DFT results

triclinic Ga7N3Sb2As2 (P1); TASK; onset of strong absorption (10 per μm): 2.028 eV; reflectance at 589 nm: 33.90 %; refractive index at 589 nm: 3.693; extinction coefficient at 589 nm: 0.570; refractive index at 193 nm: 1.949; extinction coefficient at 193 nm: 2.416
Lu2ScAuO6 (P-1), on the lattice of Lu2ScCuO6; r2SCAN meta-GGA; onset of strong absorption (10 per μm): 3.088 eV; reflectance at 589 nm: 17.24 %; refractive index at 589 nm: 2.420; extinction coefficient at 589 nm: 0.000; refractive index at 193 nm: 2.608; extinction coefficient at 193 nm: 0.919
monoclinic ZnSnCu2O4 (P2/m), external pressure of 16 GPa; r2SCAN meta-GGA; onset of strong absorption (10 per μm): 3.066 eV; reflectance at 589 nm: 18.36 %; refractive index at 589 nm: 2.499; extinction coefficient at 589 nm: 0.018; refractive index at 193 nm: 1.653; extinction coefficient at 193 nm: 0.688
hexagonal Ca3N2 (P63/mmc); TASK; onset of strong absorption (10 per μm): 3.654 eV; reflectance at 589 nm: 14.34 %; refractive index at 589 nm: 2.219; extinction coefficient at 589 nm: 0.000; refractive index at 193 nm: 1.442; extinction coefficient at 193 nm: 0.615
rhombohedral HfAl2BaO6 (R-3); revTPSS; onset of strong absorption (10 per μm): 5.568 eV; reflectance at 589 nm: 9.214 %; refractive index at 589 nm: 1.872; extinction coefficient at 589 nm: 0.000; refractive index at 193 nm: 2.239; extinction coefficient at 193 nm: 0.743
rhombohedral Ag3K3SbAs (R3m), external pressure of 1.5 GPa; HSE06 hybrid DFT; onset of strong absorption (10 per μm): 2.267 eV; reflectance at 589 nm: 29.92 %; refractive index at 589 nm: 3.368; extinction coefficient at 589 nm: 0.380; refractive index at 193 nm: 1.008; extinction coefficient at 193 nm: 1.296
rhombohedral PbSnSr8O12 (R-3), uniaxial [11-20] strain of +2%, laterally clamped; HSE06 hybrid DFT; onset of strong absorption (10 per μm): 4.395 eV; reflectance at 589 nm: 10.05 %; refractive index at 589 nm: 1.929; extinction coefficient at 589 nm: 0.000; refractive index at 193 nm: 2.352; extinction coefficient at 193 nm: 0.463
monoclinic CaSrAs4O8 (Cm); SCAN+rVV10; onset of strong absorption (10 per μm): 4.044 eV; reflectance at 589 nm: 12.15 %; refractive index at 589 nm: 2.070; extinction coefficient at 589 nm: 0.000; refractive index at 193 nm: 2.131; extinction coefficient at 193 nm: 1.027
Rb3SF (Pm-3m); MS2; onset of strong absorption (10 per μm): 3.792 eV; reflectance at 589 nm: 9.765 %; refractive index at 589 nm: 1.909; extinction coefficient at 589 nm: 0.000; refractive index at 193 nm: 1.131; extinction coefficient at 193 nm: 0.684
tetragonal SnRb2H5F (I4mm), +2.25% uniaxial strain parallel to [100]; DD-r²SCANH; onset of strong absorption (10 per μm): 7.007 eV; reflectance at 589 nm: 5.326 %; refractive index at 589 nm: 1.600; extinction coefficient at 589 nm: 0.000; refractive index at 193 nm: 1.912; extinction coefficient at 193 nm: 0.066
orthorhombic CuAlBaS3 (Cmcm); r2SCAN meta-GGA; onset of strong absorption (10 per μm): 2.680 eV; reflectance at 589 nm: 23.74 %; refractive index at 589 nm: 2.897; extinction coefficient at 589 nm: 0.102; refractive index at 193 nm: 2.586; extinction coefficient at 193 nm: 1.703
orthorhombic Zn5MgS6 (C222), -3% uniaxial strain parallel to [001]; evGW0@PBEsol; onset of strong absorption (10 per μm): 5.010 eV; reflectance at 589 nm: 15.12 %; refractive index at 589 nm: 2.272; extinction coefficient at 589 nm: 0.000; refractive index at 193 nm: 2.990; extinction coefficient at 193 nm: 0.844